Formula & Symmetry & Case & Functional & Remark & Result \\
\hline
(100) tetragonal AgDySe2 surface & I41md & AgDySe2 termination above AgDySe2 & DFT (r2SCAN) & 4f levels left out & empty surface states below conduction bottom 0.16 eV; tensile surface stress averaged over directions 1.6 N/m \\
(001) monoclinic Ba2GdB2O6Cl surface & P21/m & Ba termination above Cl, from the bulk band edges & hybrid DFT (HSE06) & - & ionization potential 5.58 eV \\